Simulation summary

| Formula | Symmetry | System | Functional | Four-phonon scattering fraction for heat-carrying modes at 300 K from the Boltzmann transport equation with r2SCAN+U [%] | Thermal-conductivity-weighted median phonon mean free path Λ$_{50}$ at 300 K (Boltzmann transport, r2SCAN with Hubbard U) [nm] |
|---|---|---|---|---|---|
| lanthanum titanium ruthenium oxide (LaTiRuO$_{6}$) | P6$_{3}$22 | temperature: 300 | r2SCAN+U | 5.3 | 31.3 |
| rhodium tungsten oxide (RhWO$_{4}$) | Cmmm | temperature: 300 | r2SCAN+U | 6.0 | 63.2 |
| magnesium cobalt chromium oxide (MgCoCr$_{4}$O$_{8}$) | F$\bar{4}$3m | temperature: 300 | r2SCAN+U | 4.0 | 253.9 |
| B2 Ge1 Ni1 O6 | R$\bar{3}$ | temperature: 300 | r2SCAN+U | 3.2 | 56.0 |
| potassium iron platinum oxide (KFePtO$_{4}$) | P2$_{1}$/m | temperature: 300 | r2SCAN+U | 9.7 | 31.0 |
| Ba1 F1 Fe1 K1 O5 W1 | C2 | temperature: 300 | r2SCAN+U | 7.2 | 20.5 |
| NiTi(BO3)2 | R-3 | temperature: 300 | r2SCAN+U | 3.7 | 30.9 |
| Ni2SiO4 | Fd-3m | temperature: 300 | r2SCAN+U | 3.0 | 122.3 |